First-principles data

[r²SCAN] Si-XII: a = 9.421 Å, c lattice constant = 5.664 Å, mass density = 2.571 g cm⁻³, mean nearest-neighbor separation = 2.352 Å, shortest distance between non-H atoms = 2.344 Å; vs measured: Si (phase not stated): density = 2.33 g/cm³ (77 K)
[GGA-PBEsol] Mg3Ag2Te4 in P-43m, Sb substituting for Te, 1 in 16: a = 6.474 Å, mean dopant–neighbour distance over the 5 closest atoms = 2.764 Å, relative change in volume per atom = -0.214 %